DFT results

Calculations on a substitutional Pb impurity at the Na site in NaBaGaF<sub>6</sub> (P312) (1 in 6) with r2SCAN yield a computed widest band gap in the vicinity of the Fermi level of 4.296 eV and a computed HOMO-LUMO energy gap ΔE<sub>HL</sub> of 1.303 eV.
Calculations on Nb3B2 (P4/mbm) with PBEsol yield a mean atomic volume of 12 Å³/atom.
Calculations on K<sub>2</sub>Mn<sub>3</sub>S<sub>4</sub> (P2/c) with HISS (remark: not the ground state) yield a computed widest band gap in the vicinity of the Fermi level of 3.058 eV, a computed HOMO-LUMO energy gap ΔE<sub>HL</sub> of 3.058 eV and a largest on-site spin moment of 4.512 μB.
Calculations on Cu4Zn3 (I4/mmm) with HSE06 yield a DOS within ~0.4 eV of E<sub>F</sub> of 0.210 states/eV per atom.
With HSE06, we obtain for a substitutional Ag impurity at the Mn site in PtMn (P4/mmm) (1 in 16) a DOS within ~0.4 eV of E<sub>F</sub> of 0.250 states/eV per atom, a spin polarisation in the vicinity of the Fermi level of -2.35 %, a net spin magnetic moment per cell of 4.456 μB and a largest on-site spin moment of 4.433 μB.
Calculations on In<sub>2</sub>SnTeO<sub>8</sub> (Cmmm) with HISS+SOC yield a computed min. direct gap of 3.554 eV and a directionally averaged hole effective mass (harmonic mean) of 1.515 m_e.
Calculations on a RuRhCoAl(11-20) slab (P3m1) (5.4 Å film) with r2SCAN+rVV10 yield an E<sub>surf</sub> of 2.6 J/m^2.
Calculations on a substitutional Bi impurity at the Se site (site 1 of 4) in 6R-TaSe<sub>2</sub> (1 in 16) with r2SCAN (remark: doubtful: it includes the strain energy of another functional's geometry) yield a substitution energy E<sub>sub</sub> of 1.9 eV.
With MEAM (force field), we obtain for Pd<sub>3</sub>Cu (Pm-3m) a G<sub>H</sub> of 50.38 GPa, a Young's modulus (Voigt–Reuss–Hill average) of 138.6 GPa, a second-order elastic constant C<sub>11</sub> of 224.2 GPa, a second-order elastic constant C<sub>12</sub> of 165.2 GPa, a second-order elastic constant C<sub>44</sub> of 72.15 GPa and a Poisson's ratio (Hill) of 0.375.
With SCAN+rVV10, we obtain for a Ba<sub>4</sub>As<sub>2</sub>O(100) slab (I4mm) (7.6 Å film) (remark: doubtful: it includes the strain energy of another functional's geometry) an E<sub>surf</sub> of 0.7 J/m^2.
With HSE06, we obtain for Pt<sub>2</sub>PdIn<sub>4</sub> (R-3m) a computed E<sub>gap</sub> of 0.0 eV.
With BEEF-vdW, we obtain for Nb substituting for Ti in Zr2TiGeO8 (C222) (1 in 4) (remark: doubtful: it includes the strain energy of another functional's geometry) a substitution energy E<sub>sub</sub> of 1.7 eV.
Calculations on ZrTa7Al4C4 (Cm) with HSE06 yield a computed E<sub>gap</sub> of 0.0 eV.
With SOGGA, we obtain for IrRhCo<sub>10</sub>Ni<sub>2</sub> (Pm) a total magnetic moment per atom of 1.3 μ_B/atom.
With PET-OMat-S (machine-learned potential), we obtain for a neutral Co vacancy defect (site 2 of 4) in TaNb<sub>2</sub>WCo<sub>8</sub> (P3m1) (36-atom cell, from the pure elements) a formation energy E<sub>f</sub> of 1.9 eV.
With HSE06, we obtain for the (10-11) surface of Co2AgSn4 (R-3m) (7.1 Å film) (remark: doubtful: it includes the strain energy of another functional's geometry) an E<sub>surf</sub> of 1.0 J/m^2.
With r2SCAN, we obtain for Ra substituting for Cs in Cs2SrCdAs2 (P-4m2) (1 in 8) a lattice parameter a of 5.035 angstrom, a lattice constant c of 8.514 angstrom, a doped-site bond distance d<sub>avg</sub>, averaged over the 13 nearest neighbours of 3.956 angstrom and a ΔV<sub>atom</sub>/V<sub>atom</sub> of 0.114 %.
With PBEsol, we obtain for a neutral Co-on-S antisite defect in beta-CoSO<sub>4</sub> (48-atom cell) (remark: not the ground state; doubtful) a net spin magnetic moment per cell of 21 μB and a largest on-site spin moment of 2.533 μB.
Calculations on a substitutional Fe impurity at the Co site in MgLa<sub>2</sub>CoC (P4/mmm) (1 in 6) with r2SCAN-L yield a DOS within ~0.4 eV of E<sub>F</sub> of 0.682 states/eV per atom.
With r2SCAN+D4, we obtain for an Ag<sub>4</sub>Al<sub>3</sub>(101) slab (I4/mmm) (8.5 Å film) (remark: doubtful: it includes the strain energy of another functional's geometry) an E<sub>surf</sub> of 1.2 J/m^2.
With r2SCAN, we obtain for MnCoCuAl (F-43m) (remark: doubtful: it includes the strain energy of another functional's geometry) a ΔE<sub>mix</sub> vs. Fm-3m MnCo<sub>2</sub>Al and Fm-3m MnCu<sub>2</sub>Al of 27.39 meV/atom.
With SevenNet-l3i5 (machine-learned potential), we obtain for a neutral Au vacancy defect (site 1 of 3) in Ca<sub>2</sub>Au<sub>4</sub>AgAl<sub>3</sub> (P-4m2) (30-atom cell, from the pure elements) a formation energy E<sub>f</sub> of 0.9 eV.
Calculations on a neutral Ti vacancy defect (7-fold site) in Ti<sub>4</sub>Ir<sub>2</sub>Co (R-3m) (28-atom cell) with HSE06 yield a DOS within ~0.4 eV of E<sub>F</sub> of 0.494 states/eV per atom, a spin polarisation in the vicinity of the Fermi level of 16.36 % and a largest on-site spin moment of 1.842 μB.
With r2SCAN+D3(BJ), we obtain for rock-salt ThC a DOS within ~0.4 eV of E<sub>F</sub> of 0.422 states/eV per atom.